{"compound": "La4RhZn3", "space_group": "#123", "method": "r2SCAN", "E_f [eV/atom]": -0.41}
{"compound": "ZnPd2AuO6", "space_group": "Cmmm", "method": "r2SCAN", "net spin moment [Bohr magnetons per atom]": 0.00}